Simulation summary

Calculations on Ni3 O4 Zn1 in Pm-3m, No. 221 with HSE06 yield a Young's modulus calculated with HSE06 of 260 GPa, a HSE06 shear modulus G of 101 GPa and a K0 of 206 GPa.
Calculations on Al2 Ge1 O5 in Pmmn, No. 59 with HSE06 yield a Young's modulus calculated with HSE06 of 269 GPa, a HSE06 shear modulus G of 110 GPa, a bulk modulus K at the HSE06 level of 162 GPa and a specific modulus of 61.0 GPa cm³/g.
With HSE06, we obtain for O6 Ta2 Zr1 in P42/mnm, No. 136 a Young's modulus calculated with HSE06 of 267 GPa, a HSE06 shear modulus G of 101 GPa and a K0 of 251 GPa.
Calculations on Cr7 La1 Ni6 O18 in R-3, No. 148 with HSE06 yield a Young's modulus calculated with HSE06 of 251 GPa, a HSE06 shear modulus G of 98 GPa and a K0 of 187 GPa.
With HSE06, we obtain for Co2 Mn6 Mo1 Ni6 O24 in P-3, No. 147 a Young's modulus calculated with HSE06 of 308 GPa, a HSE06 shear modulus G of 121 GPa, a bulk modulus K at the HSE06 level of 223 GPa and a Young's modulus E in the stiffest crystallographic direction of 325 GPa.
Calculations on MnGaVO4(AsO4) in P1 with HSE06 yield a Young's modulus calculated with HSE06 of 34 GPa, a shear modulus of 16 GPa, a bulk modulus K at the HSE06 level of 13 GPa and a Poisson ratio ν of the polycrystalline aggregate of 0.074.
With HSE06, we obtain for O2 Ti1 V1 in P63/mmc, No. 194 a Young's modulus calculated with HSE06 of 326 GPa, a HSE06 shear modulus G of 137 GPa and a K0 of 177 GPa.
With HSE06, we obtain for NaMn3AlO8 in P21 a Young's modulus calculated with HSE06 of 175 GPa, a HSE06 shear modulus G of 68 GPa, a bulk modulus K at the HSE06 level of 142 GPa and a specific modulus of 40.7 GPa cm³/g.